Formula; Symmetry; System; Functional; Remark; Result
Sr₂CuFeO₃S; No. 129; Y-on-Sr substitution (Y_Sr) (9-fold site), 25% Y-doped; PBEsol; -; "average DOS within approximately ±0.4 eV of the Fermi level 0.299 states/eV per atom; spin polarization near the Fermi level -60.90 %; net spin magnetisation per cell 6.71 μB; maximum atom-resolved spin moment 2.766 μB"
Sr2Pt2Al3; C2/m; -; r²SCAN; -; average volume per atom 22.2 Å^3/atom
RaTe; -; thin (110)-oriented layer, t ≈ 13 Å, outermost Ra atoms replaced with Ba; PBEsol; -; conduction band minimum below the vacuum level 2.71 eV
Zr4O; Pm-3m; neutral O vacancy, 40-atom cell; SCAN+rVV10; -; average DOS within approximately ±0.4 eV of the Fermi level 0.845 states/eV per atom
AgCu₇; No. 123; (1 1 0) face, 7.4 Å thick; LDA; doubtful; average DOS within approximately ±0.2 eV of the Fermi level 0.373 states/eV per atom
Fr₃Ag₃Sb₂; No. 166; -; r2SCAN+SOC; -; heat of formation -0.39 eV atom⁻¹
Fe3Nb3SO11; P1; close pair; PBEsol; not the ground state; "a-axis lattice constant 7.669 Å; cell length b 8.125 Å; c lattice constant 8.723 Å; minimum S–S separation 2.084 Å"
Ge₃SiC; No. 8; B-on-C substitution (B_C) (next to 3 Ge and 1 Si), substituted fraction x = 1/6; PET-OMat-S (machine-learned potential); -; substitution energy E_sub -0.97 eV
Zr2Ti2As4Te3Se; C2; -; r²SCAN; -; "avg. distance from Te to its 4 NNs 2.896 Å; avg. distance from Se to its 4 NNs 2.840 Å"
In₂Ga₃P₂Sb₃; No. 8; (0 1 0) face, 4.2 Å thick; PBEsol+D3(BJ); -; conduction band minimum below the vacuum level 3.55 eV
Co₃Al₄; No. 160; (11-20) face, 4.1 Å thick; WC; doubtful: it includes the strain energy of another functional's geometry; γ_surf 1.89 J/m2
Pd₂Se₃; No. 60; (0 1 0) face, 6.5 Å thick; PBEsol; -; vacuum work function 5.39 eV
Sc2HfO5; Cmcm; -; PBEsol; -; heat of formation -3.66 eV atom⁻¹
MgCd₂Hg₄Te₇; No. 1; -; r²SCAN; -; "calculated maximum bandgap in the neighbourhood of the Fermi energy 0.357 eV; calculated occupied-unoccupied gap 0.357 eV"
Pt₅Zn₂Al; No. 55; (1 0 0) face, 8.1 Å thick; r²SCAN; -; average DOS within approximately ±0.2 eV of the Fermi level 0.467 states/eV per atom
KMnF₃; No. 11; (0 0 1) face, 8.8 Å thick; PBEsol; not the ground state; maximum atom-resolved spin moment 4.338 μB